| Compound | Symmetry | System | Theory | Remark | Result |
|---|---|---|---|---|---|
| SnGe(001) surface | Pmma, #51 | 12.3 Å film, hydrogen-capped | optPBE-vdW | - | electron work function 4.78 eV |
| NbVN2 | P-6m2, #187 | - | PBEsol+DMFT | - | max. long-lived d moment (PM state) 0.174 Bohr magnetons; largest unscreened (instantaneous) d-shell local moment 1.704 Bohr magnetons |
| TiPdAu6 | C2/m, #12 | Cd-on-Pd substitution (CdPd), 1 in 4 | DFT-r2SCAN | - | electronic DOS in a window of about ±0.4 eV centered on the Fermi energy 0.523 states/eV per atom |
| TiNiAl5 | R3m, #160 | Zr-on-Ti substitution (ZrTi), 1 in 4 | TM | - | electronic DOS in a window of about ±0.4 eV centered on the Fermi energy 0.518 states/eV per atom |
| Zr5FePt2 | Pbam, #55 | - | DFT-PBEsol | - | Debye temperature from elastic wave velocities 198.9 K |
| Zr10Ga3Sb3 | P-62m, #189 | neutral Zr monovacancy (VZr) (8-fold site), 32-atom cell | DFT-r2SCAN | - | avg. 1NN radial relaxation around the defect (+ outward, − inward) -0.064 Å; displacement d_max of the most displaced host atom 0.178 Å |
| La2Ir(10-10) surface | P-3m1, #164 | 7.3 Å film | rev-vdW-DF2 | doubtful: it includes the strain energy of another functional's geometry | γ_surf 1.01 J m-2 |
| Pt2SeSO8 | Amm2, #38 | - | DFT-r2SCAN | - | atomic volume 11.9 Å3/atom |